DFT results

HSE06+D3(BJ) predicts that a Br_Te center in 1T-silicon ditelluride (1 in 18) has an average DOS within approximately ±0.4 eV of the Fermi level of 0.234 states/eV per atom.

vdW-DF2 gives Ca6Mg3Cu11AuGa9 [C222, No. 21] an average DOS within approximately ±0.4 eV of the Fermi level of 0.484 states/eV per atom.

LDA predicts that a neutral V_Al center (site 2 of 5) in Y2CuAl7 [P4mm, No. 99] (30-atom cell) has an average DOS within approximately ±0.4 eV of the Fermi level of 0.340 states/eV per atom.

N12 predicts that a neutral V_Mg center in BaMgZn2Al2 [P-3m1, No. 164] (24-atom cell) has an average DOS within approximately ±0.4 eV of the Fermi level of 0.475 states/eV per atom.

PBEsol gives V2PdCu [P4/mmm, No. 123] an average DOS within approximately ±0.4 eV of the Fermi level of 1.012 states/eV per atom.

PBEsol predicts that a neutral Y_i center in YCu4Ga [Cmmm, No. 65] (36-atom cell) has an average DOS within approximately ±0.4 eV of the Fermi level of 0.436 states/eV per atom.

PBEsol gives a neutral V_O center (6-fold site) in BaNi2Sn2O7 [I4/mmm, No. 139] (24-atom cell) (remark: not the ground state) an average DOS within approximately ±0.4 eV of the Fermi level of 0.182 states/eV per atom, a spin polarization near EF of -19.56 %, a total magnetization of the cell of 7.696 Bohr magnetons and a largest atomic spin magnetic moment of 1.527 Bohr magnetons.

WC predicts that RhAg2In [P4/mmm, No. 123] has an average DOS within approximately ±0.4 eV of the Fermi level of 0.289 states/eV per atom.